According to r²SCAN, WAlSi (P3₁12) has a magnetic moment of 0.00 μB/atom. According to r²SCAN, rock-salt neodymium(III) nitride has a formation energy of -1.59 eV/atom. When NdN (Fm-3m) is measured, the formation enthalpy is -327 kJ/mol (rock salt). At the r²SCAN level, NdMoN3 (Pna21) (remark: 4f moments left out) shows a magnetic moment of 0.00 μB/atom. At the r2SCAN with the gap of HSE06, with independent particles level, Hg2BeTe3 (Cc) (gap: HSE06, wavelength: 225, period: 100, width: 30, height: 150) shows a film's refractive index n at 225 nm of 2.40 and a film's extinction coefficient k at 225 nm of 1.81. According to r²SCAN, the (20-21) surface plane of carborundum (SiC) (P6₃/mmc) (remark: may be polar) has a surface energy of 2.54 J/m2. Experiment gives SiC (phase not stated) a mean surface energy of 2.8 J/m² (ceramic). At the r2SCAN+rVV10 level, a (11-22)-oriented Hg₂Sn surface (P-3m1) (remark: perhaps lowered by a distortion) shows a surface energy of 0.41 J/m2. At the r²SCAN level, scheelite-type yttrium orthoarsenate (I4₁/a) shows a shear modulus of 77 GPa and a Young's modulus of 198 GPa. At the r2SCAN, harmonic level, Ni₃Ge (Pmmn) shows a lowest optical phonon at Γ (negative if imaginary) by r2SCAN of 113 cm⁻¹, a highest phonon at Γ without the LO shift by r2SCAN of 298 cm⁻¹, a lowest phonon among the waves that double the cell (negative if imaginary) by r2SCAN of 38 cm⁻¹, a most imaginary phonon (negative, or 0 if there is none) by r2SCAN of 0 cm⁻¹, a top of the phonon spectrum by r2SCAN of 298 cm⁻¹ and a mean phonon frequency by r2SCAN of 189 cm⁻¹. According to r2SCAN+U, TiGeVO₆ (P-42₁m) has a lead of parallel spins over the best other order of -5 meV per magnetic atom. According to r2SCAN+rVV10, MgPdO₃ (R-3) has a shear modulus of 81 GPa and a Young's modulus of 211 GPa. At the HSE06 level, trifluoramine (NF₃) (P-1) shows a calculated band gap of 8.85 eV. According to HSE06, anhydrous calcium sulfate (CaSO₄) (P2₁/c) has a calculated band gap of 7.94 eV. At the r2SCAN+rVV10 level, K₁₁Bi₅O₁₂ (P1) shows a shear modulus of 18 GPa and a Young's modulus of 45 GPa. According to r²SCAN, Hg2Al2Sb2TeSe (Cmm2) has a formation energy of -0.26 eV/atom. According to r²SCAN, BeScAlTiO₆ (P2₁/c) has a magnetic moment of 0.00 μB/atom. At the Boltzmann equation in r2SCAN level, InBr3 (P-3) (temperature: 300) shows a mean width of the phonons, as a share of their frequency, in r2SCAN at 300 K of 4.1 % and a share of the lattice thermal conductivity that is tunnelling between modes in r2SCAN at 300 K of 34 %.